First-principles data

At the HSE06 level, Cl on O's site in cubic Y2O3 in Ia-3 (charge -1, spin 1, about C1 symmetry) shows a net spin on all the Cl atoms of 0.01 electrons, a net spin on all the O atoms of 0.68 electrons and a net spin on all the Y atoms of 1.30 electrons.